First-principles data

Formula & Space group & Functional & Shear modulus μ [GPa] & Elastic modulus (E) [GPa] \\
\hline
cubic Ba2XeO6 & Fm-3m, cubic & r2SCAN & 30 & 77 \\